With r2SCAN meta-GGA, we obtain for Ge-substituted InAlP₂ (P-4m2, 3.12% of Al atoms replaced, dopant density 3.4×10²⁰ cm⁻³) (long-range-ordered alloy, regularly spaced neutral dopants, constrained to the pristine r2SCAN cell, no SO coupling) (remark: not checked against measurements) a computed mean energy of the minority-spin Ge s level in the gap (above the valence band edge) of 1.87 eV, a computed bottom of the minority-spin Ge s level in the gap (above the valence band edge) of 1.62 eV, a computed top of the minority-spin Ge s level in the gap (above the valence band edge) of 1.95 eV, a filling of the minority-spin Ge s level in the gap of 4 % and a share on Ge of the minority-spin Ge s level in the gap of 27 %.